First-principles data

Co2FePd in P4/nmm by PBEsol → vL (polycrystal) 5.851 km/s, transverse sound velocity vt of the polycrystalline aggregate 3.024 km/s, Debye temperature ΘD from the average sound velocity 442.3 K
PdCo2Sn4 in C2/m, #12 by r2SCAN → DOS within ~0.2 eV of EF 0.590 states/eV per atom
Mo2IrO6 in P-3m1, #164, 2.5 GPa by PBEsol (remark: not the ground state) → DOS within ~0.2 eV of EF 0.343 states/eV per atom, near-EF spin polarization -47.58 %, largest local magnetic moment (spin contribution) 1.277 μ_B
MnFe5CoGe in P2/m, +3% biaxial strain in the (100) plane, other dimensions held by HISS → theoretical band gap 0.00 eV
CrAu3 in Pm-3m, #221, (001) plane strained biaxially by +1% by PBEsol → average volume per atom 16.6 Å3/atom
TeSbCl in P3m1 by PBEsol+D3 (remark: doubtful: it relaxed to a cell whose proportions differ from the given one's by over 8%) → shear modulus (VRH average) 19.48 GPa, VRH-averaged elastic modulus E 49.60 GPa, C11 75.75 GPa, C12 22.30 GPa, C13 25.77 GPa
MnCu2B4 in Immm, #71 by PBEsol → lowest optical phonon frequency at Γ (imaginary shown as negative) 117.2 cm-1
K2TiWN4 in I-4, #82 by PBEsol → Debye temperature ΘD from the average sound velocity 322.5 K